DFT results

1. GaN, B_Ga-Mn_Ga complex, in its lowest form at each charge: hybrid DFT (HSE06) (remark: not checked against measurements) relaxation volume at charge +1, Fermi level at the top of the valence band -13.8 Å³, relaxation volume ΔV_rel of the +1 charge state, Fermi energy at the conduction band edge -7.7 Å³, slope of defect formation energy vs. (001) biaxial tensile strain, charge state +1, Fermi level at VBM 198 meV/%, strain derivative of the defect formation energy for uniaxial stress along [100] (tensile strain positive), charge state +1, E_F at the VBM, minimum over defect orientations 22 meV/%, formation energy change per unit tensile strain under [100] uniaxial stress, highest value over orientations, q = +1, E_F at the valence band maximum 100 meV/%
2. m-ZrO2, point defect Fe_i, in the lowest form on its migration path: DFT-PBEsol (remark: not checked against measurements) relaxation volume ΔV_rel of the 0 charge state 7.0 Å³
3. HfZrO4 (Pc), Ta on Hf's site next to a vacancy of O, an ordered alloy, in its lowest form at each charge: hybrid DFT (HSE06) (remark: not checked against measurements) relaxation volume at charge +3, Fermi level at the top of the valence band 0.1 Å³, relaxation volume ΔV_rel of the +3 charge state, Fermi energy at the conduction band edge 5.4 Å³, slope of defect formation energy vs. (001) biaxial tensile strain, charge state +3, Fermi level at VBM -77 meV/%, strain derivative of the defect formation energy under uniaxial tension along [100], charge state +3, Fermi level at the VBM -73 meV/%
4. m-HfO2, S_O-Sc_Hf complex, in its lowest form at each charge: hybrid DFT (HSE06) (remark: not checked against measurements) relaxation volume at charge -1, Fermi level at the top of the valence band 5.6 Å³, relaxation volume ΔV_rel of the -1 charge state, Fermi energy at the conduction band edge 5.5 Å³, slope of defect formation energy vs. (001) biaxial tensile strain, charge state -1, Fermi level at VBM -290 meV/%, strain derivative of the defect formation energy under uniaxial tension along [100], charge state -1, Fermi level at the VBM -55 meV/%
5. cubic diamond (C), Ge_C-N_C complex, in its lowest form at each charge: DD-r2SCAN relaxation volume at charge -1, Fermi level at the top of the valence band 12.9 Å³, relaxation volume ΔV_rel of the -1 charge state, Fermi energy at the conduction band edge 12.0 Å³, minimum dE_f/dε over defect orientations for biaxial tensile strain in the (001) plane, q = -1, E_F at the VBM -790 meV/%, upper bound over defect orientations of the formation energy change per unit tensile biaxial strain in the (001) plane, charge -1, Fermi level at VBM -438 meV/%, strain derivative of the defect formation energy for uniaxial stress along [110] (tensile strain positive), charge state -1, E_F at the VBM, minimum over defect orientations -524 meV/%, formation energy change per unit tensile strain under [110] uniaxial stress, highest value over orientations, q = -1, E_F at the valence band maximum -182 meV/%
6. GaP, point defect Hf_i, in the lowest form on its migration path: DFT-PBEsol (remark: not checked against measurements) relaxation volume at charge +4, Fermi level at the top of the valence band 34.5 Å³, relaxation volume ΔV_rel of the +4 charge state, Fermi energy at the conduction band edge 21.0 Å³
7. GaAs, point defect Ag_Ga, in its lowest form at each charge: DFT (r2SCAN) relaxation volume at charge -1, Fermi level at the top of the valence band 5.5 Å³, relaxation volume ΔV_rel of the -1 charge state, Fermi energy at the conduction band edge -12.2 Å³, slope of defect formation energy vs. (001) biaxial tensile strain, charge state -1, Fermi level at VBM -29 meV/%, strain derivative of the defect formation energy for uniaxial stress along [110] (tensile strain positive), charge state -1, E_F at the VBM, minimum over defect orientations -38 meV/%, formation energy change per unit tensile strain under [110] uniaxial stress, highest value over orientations, q = -1, E_F at the valence band maximum 10 meV/%
8. alpha-Al2O3 (R-3c), Ca on Al's site next to Mg on Al's site, in its lowest form at each charge: DD-r2SCAN (remark: the pair may not be bound; not checked against measurements) relaxation volume at charge -2, Fermi level at the top of the valence band 17.4 Å³, relaxation volume ΔV_rel of the -2 charge state, Fermi energy at the conduction band edge 1.3 Å³, slope of defect formation energy vs. (001) biaxial tensile strain, charge state -2, Fermi level at VBM -740 meV/%, strain derivative of the defect formation energy for uniaxial stress along [100] (tensile strain positive), charge state -2, E_F at the VBM, minimum over defect orientations -275 meV/%, formation energy change per unit tensile strain under [100] uniaxial stress, highest value over orientations, q = -2, E_F at the valence band maximum -249 meV/%